1. hexagonal lanthanum oxide, complex of Hf substituting for La and Hf substituting for La (Hf_La–Hf_La), spin-1/2 center with charge -1 and roughly C1 symmetry: PBEsol on HSE06 geometries (remark: this charge is never the stable one; the cell is far too small for this state) net spin on all the Hf atoms 0.01 electrons, net spin on all the La atoms 0.57 electrons, net spin on all the O atoms 0.42 electrons
2. the first transition state in the aqueous cleavage of the Sn-O bond of Sn(OH)3-OZn(OH)(H2O)2 (a cluster model of an oxide of In, Ga, Zn or Sn, such as IGZO or ITO) by H3PO4, 3 further explicit waters, etchant at 1 mol/L, a path on which the metal first binds the new group; at this point: Sn-O forms: B3LYP-D4/C-PCM Sn-O distance (bond to the leaving group) 2.047 Å, magnitude of the imaginary frequency 65 cm-1, Sn-O distance (forming bond) 3.041 Å, angle between the forming bond and the bond to the leaving group 70 degrees
3. second transition state in the aqueous cleavage of the Si-Si bond of SiF3-SiH(SiH3)2 (a cluster model of silicon) by F⁻, 3 further explicit waters, etchant at 1 mol/L, associative path; at this point: Si-O forms: ωB97M-V/SMD//B3LYP-D4 Si-Si Wiberg bond order (bond to the leaving group) 0.85, intrinsic atomic orbital charge on the central Si 1.71 e, intrinsic atomic orbital charge on the leaving Si -0.08 e, Si-O Wiberg bond order (forming bond) 0.11
4. interstitial Mo in amorphous La2Si2O7, in charge state 0, mean value across supercells: r2SCAN (remark: not checked against measurements; a learned potential made the glass) barrier to migrate 10 Å from its lowest site 2.68 eV
5. hexagonal gallium nitride, Na substituting for Ga (Na_Ga), charge 0, Cs but nearly C3v symmetry, local vibrational mode: the highest of 4, mainly a stretch of N-Na, in a phonon gap: r2SCAN (remark: its lab check passed, but had no case like this; a nearby empty level may soften the modes too much) harmonic wavenumber 503 cm-1, harmonic wavenumber (¹⁵N in place of ¹⁴N at an N 2.19 Å from the defect's Na) 493 cm-1
6. bixbyite indium oxide (Ia-3), As substituting for O (As_O), charge +2, spin 1/2, about C1 symmetry, nucleus: In with 6 O at 2.10 to 2.24 Å, 3.27 Å from the atom with the most spin: DD-PBE0 on HSE06 geometries (remark: this charge is never the stable one) quadrupole coupling eQVzz/h of ¹¹⁵In 174 MHz, net spin on the atom (in its Voronoi cell) 0.002 electrons
7. tungsten disilicide (WSi2) (I4/mmm), H trapped at a vacancy of W, H coordinated by 1 Si: r2SCAN shortest H-Si distance 1.53 Å, distance of H from the nearest ideal W site (a vacated one) 1.24 Å
8. amorphous Ga-Zn oxide (Ga:Zn = 2:1), O atom (neighbours Ga at 1.85 Å (which has 4 O), Zn at 1.87 Å (3 O), Zn at 1.96 Å (4 O); 2.86 Å from the defect) at an O vacancy holding one H (charge +1; as H on metal; the missing O was bonded to 2 Ga and 1 Zn; nearest metals Ga at 2.1 Å, Zn at 2.4 Å, Ga at 2.5 Å, Ga at 2.6 Å and Zn at 3.2 Å): LAK on r2SCAN geometries (remark: such values missed their lab check; a learned potential made the glass) quadrupole coupling C_Q of ¹⁷O 5.73 MHz, field-gradient asymmetry η 0.37
9. O interstitial at the SiO2/Si0.75Ge0.25(110) interface (Si0.75Ge0.25 strained to Si), 3.3 Å into the amorphous SiO2 from interface 1, bonded to 2 Si at charge 0, bonded to 2 Si at charge -2, Fermi level at the VBM of Si0.75Ge0.25, against O2 molecules: HISS (remark: one site in one model; its rebonding leaves an atom further out short of a bond; not converged with the cell's size; not checked against measurements) formation energy (charge -2) -0.53 eV
10. amorphous Ga-Zn oxide (Ga:Zn = 5:1), O atom (bonded to 3 Ga; 2.71 Å from the defect) at an O vacancy holding two H (charge 0; as two H on metals; the missing O was bonded to 3 Ga; nearest metals Ga at 1.7 Å, Ga at 1.9 Å, Ga at 2.0 Å, Ga at 3.2 Å and Zn at 3.2 Å): r2SCAN (remark: not checked against measurements; a learned potential made the glass; includes a lasting rearrangement of the glass; with the core hole its sign may differ) initial-state O 1s binding-energy shift (relative to its element's mean in the defect-free film) 0.62 eV, initial-state O 1s binding-energy shift (relative to the same atom without the defect) -0.12 eV
11. gaseous Y(OH)(OEt)2, name: diethoxo(hydroxo)yttrium: B2GP-PLYP-D3(BJ)//ωB97X-D3(BJ) (remark: not checked against measurements) vertical ionization energy 9.51 eV, adiabatic ionization energy 8.70 eV, vertical electron affinity 0.19 eV, adiabatic electron affinity 0.42 eV, anion vertical detachment energy 0.62 eV
12. c-silicon, complex of a Pt substitutional and a Sn substitutional (Pt_Si–Sn_Si), most stable geometry for each charge state: DD-r2SCAN relaxation volume (charge +1, Fermi level at the valence band top) 10.4 Å³, relaxation volume (charge +1, Fermi level at the conduction band bottom) 7.6 Å³, slope of the formation energy with tensile biaxial strain in the (001) plane (charge +1, Fermi level at the valence band top, minimum over orientations) -123 meV/%, slope of the formation energy with tensile biaxial strain in the (001) plane (charge +1, Fermi level at the valence band top, maximum over orientations) -60 meV/%, slope of the formation energy with tensile strain under uniaxial stress along [110] (charge +1, Fermi level at the valence band top, minimum over orientations) -108 meV/%, slope of the formation energy with tensile strain under uniaxial stress along [110] (charge +1, Fermi level at the valence band top, maximum over orientations) -8 meV/%
13. β-Si3N4(0001) with 6.0 OH and 6.0 NH per nm², ordered monolayer of the aminosilane C15H36N2Si (O-H* + R-SiMe2(NMe2) → O-SiMe2R* + HNMe2, R = 11-aminoundecyl), 2 molecules per nm², 1 per cell: optB88-vdW on rev-vdW-DF2 geometries (remark: this kind of calculation missed its lab check; such changes were mostly too negative) change in work function on coating (the step in the vacuum level, with no band bending) -0.61 eV
14. wurtzite ZnO (P63mc), Pd on Zn's site, charge -1, spin 1/2, about Cs symmetry, nucleus: O with 4 Zn at 1.96 to 1.99 Å, 3.25 Å from the atom with the most spin: HSE06 principal ¹⁷O hyperfine value (smallest in size) -4.00 MHz, principal ¹⁷O hyperfine value (middle in size) -4.15 MHz, principal ¹⁷O hyperfine value (largest in size) -7.82 MHz, core-polarization part of the isotropic ¹⁷O hyperfine coupling 0.74 MHz
15. molybdenum (Mo) (Im-3m), Ru-N pair (Ru on Mo's site and interstitial N), 3.55 Å pair in a 108-site cell, 2 host atoms common to both first shells, N–Mo coordination number 6: r2SCAN shortest N-Mo distance 1.94 Å
16. ordered Hf0.5Zr0.5O2 (Pc), complex of Sc substituting for Hf and Ta substituting for Hf (Sc_Hf–Ta_Hf), ferroelectric orthorhombic phase with alternating (001) planes of Hf and Zr, q = -1, S = 1/2, near-C1 symmetry: HSE06 net spin on all the Hf atoms 0.01 electrons, net spin on all the O atoms 0.23 electrons, net spin on all the Sc atoms 0.00 electrons, net spin on all the Ta atoms 0.69 electrons, net spin on all the Zr atoms 0.07 electrons
17. alpha-alumina (R-3c), complex of Ca substituting for Al and Y substituting for Al (Ca_Al–Y_Al), most stable geometry for each charge state: r2SCAN (remark: the supercell may bias an open shell's anisotropy; not checked against measurements) lowest principal value of the elastic dipole (positive if it expands the crystal) (charge 0) 25.9 eV, middle principal value of the elastic dipole (positive if it expands the crystal) (charge 0) 42.8 eV, highest principal value of the elastic dipole (positive if it expands the crystal) (charge 0) 48.0 eV
18. Al(C2H5)2Cl/CoAl(110) with mixed Al/Co termination: optB88-vdW//rev-vdW-DF2 (remark: the same calculation in rev-vdW-DF2 missed its lab check on binding energies) harmonic free energy of adsorption at 10 Pa (300 °C) -0.16 eV, harmonic free energy of adsorption at 10 Pa (400 °C) 0.12 eV
19. ZrB2 (P6/mmm), F trapped at a vacancy of Zr: PBEsol on rescaled r2SCAN geometries (remark: not checked against measurements) log10 of the vacancies per host atom needed to trap half of the F (100 °C) -46.3, log10 of the vacancies per host atom needed to trap half of the F (400 °C) -26.3, log10 of the vacancies per host atom needed to trap half of the F (800 °C) -17.1
20. Mo-site Ta in amorphous Mo2C, mean of the per-site values: r2SCAN (remark: a learned potential made the glass) Bader charge of Ta 1.09 e, Bader volume of Ta 13.7 Å³, magnetic moment of Ta 0 μB, distance from Ta to its nearest atom 2.20 Å
21. polar orthorhombic hafnium oxide (Pca21), complex of Zr substituting for Hf and Zr substituting for Hf (Zr_Hf–Zr_Hf), charge -1, spin 1/2, about C1 symmetry, nucleus: Hf with 7 O at 2.05 to 2.21 Å, 3.4 Å from the atom with the most spin: PBEsol on HSE06 geometries (remark: the electron may be partly the host's own) net spin on the atom (in its Voronoi cell) 0.039 electrons
22. Bi_6/β-Mo2N(001) (bare surface), most stable isomer lying flat on the surface: PBEsol shortest Bi-Bi distance within the cluster 2.98 Å, shortest distance to a surface Mo atom 2.91 Å, net Bader charge on the cluster -0.70 e, net Hirshfeld spin moment on the cluster 0.0 μB, adhesion energy against the free cluster frozen in this shape (positive if bound) 17.83 eV
23. reaction Al(EtCp)I2* → Al(EtCp)I* + I* on Al/Ir-terminated IrAl(110): RPBE//rev-vdW-DF2 (remark: an adsorbate's ring lies on the surface, and has nearly left its metal; DFT didn't follow the whole path) activation barrier from the adsorbed reactant 0.03 eV
24. Si vacancy with N in place of C beside it near the interface of SiO2 on the polar faces of 4H-SiC, 3.2 Å from the SiO2/4H-SiC(0001) Si-face interface (interface 1), on the 4H-SiC side: HISS (remark: one site in one model; shallow levels aren't counted; the defect moves or rebonds away from this site; its rebonding leaves an atom further out short of a bond; a broken-symmetry spin state) stable charge with the Fermi level at the VBM of 4H-SiC 3 e, stable charge with the Fermi level at the CBM of 4H-SiC -3 e